First-principles data

r2SCAN run on NaHgPO₄ in Cmcm finished: energy of formation = -1.89 eV/atom